Calculated properties

Formula  Symmetry  System  Functional  Remark  Result
TiMoNi4Ag2  P-4m2  -  HSE06  -  calculated VBM–CBM gap 0.0 eV
Ta2Nb2VC5  R3m  (0001) biaxial strain, ε = +1.5%  MACE-MPA-0 (machine-learned potential)  -  elastic strain energy 8.764 meV/atom; mean in-plane stress σ_∥ (positive = tensile) 8.434 GPa
Cu3ClI2  Imm2  -  PET-MAD-S 1.6 (machine-learned potential)  -  lowest Γ-point phonon frequency excluding acoustic modes (imaginary reported as negative) 42.00 1/cm
Li3ClI2  Imm2  -  PBEsol  without LO-TO splitting  top zone-centre optical mode 364 1/cm
MnFePd2  I4/mmm  -  PBEsol  not the ground state; doubtful: it relaxed to a cell whose proportions differ from the given one's by over 8%  C12 122.9 GPa; C13 148.1 GPa; C33 246.7 GPa; C44 97.36 GPa; largest atomic spin magnetic moment 3.663 μB; Poisson's ratio (Voigt–Reuss–Hill average) 0.323
LaOsAl4  Pmma  -  PET-OMat-S (machine-learned potential)  -  bulk modulus 89 GPa
RuW3Ni2Ag2Al8  Fmmm  on the lattice of RuW3Ni2Cu2Al8  r²SCAN+rVV10  -  DOS within ~0.4 eV of E_F 0.409 states/eV per atom
CuAgCdSiSe2Te2  P1  -  PET-MAD-S 1.6 (machine-learned potential)  -  heat of formation -0.3 eV/atom
alpha-CF4  C2/c  at 6 GPa  HSE06+D3  -  calculated VBM–CBM gap 12.8 eV
C2N2  Pbca  (001) biaxial strain, ε = +2%  GW (G₀W₀@r²SCAN)  -  calculated VBM–CBM gap 9.2 eV
C18H16Cl2N4O2S2  P-1  -  LDA  doubtful: it includes the strain energy of another functional's geometry  heat of formation -0.2 eV/atom
TiNiSi2  Pmn21  -  r2SCAN  -  heat of formation -0.5 eV/atom